- gaseous AlCl(NMe2)2, name: chlorobis(dimethylamido)aluminium: G0W0@ωB97X-D3(BJ)//ωB97X-D3(BJ) (remark: not checked against measurements) binding energy of occupied level 2 (counted from the highest, with levels of like energy grouped) 9.1 eV, binding energy of occupied level 3 (counted from the highest, with levels of like energy grouped) 11.6 eV, binding energy of occupied level 4 (counted from the highest, with levels of like energy grouped) 11.9 eV, binding energy of occupied level 5 (counted from the highest, with levels of like energy grouped) 12.0 eV, binding energy of occupied level 6 (counted from the highest, with levels of like energy grouped) 12.4 eV, binding energy of occupied level 7 (counted from the highest, with levels of like energy grouped) 13.2 eV
- gaseous SbCl3(SMe2), name: trichloro(dimethyl sulfide)antimony: G0W0@ωB97X-D3(BJ)//ωB97X-D3(BJ) (remark: not checked against measurements) binding energy of occupied level 2 (counted from the highest, with levels of like energy grouped) 10.5 eV, binding energy of occupied level 3 (counted from the highest, with levels of like energy grouped) 11.0 eV, binding energy of occupied level 4 (counted from the highest, with levels of like energy grouped) 11.5 eV, binding energy of occupied level 5 (counted from the highest, with levels of like energy grouped) 11.9 eV, binding energy of occupied level 6 (counted from the highest, with levels of like energy grouped) 12.9 eV, binding energy of occupied level 7 (counted from the highest, with levels of like energy grouped) 13.5 eV